Crystal; System; Theory; Remark; ¹⁷O NMR quadrupolar coupling parameter C_Q [MHz]
amorphous InGaZnO4 (cooled at 270 K/ps); O atom (bonded to 1 In, 2 Ga and 1 Zn at 1.98 to 2.16 Å), defect-free, quenched sample 6; HSE06 on r2SCAN geometries; "such values missed their lab check; a learned potential made the glass; the sign means little, as η is near 1"; 4.06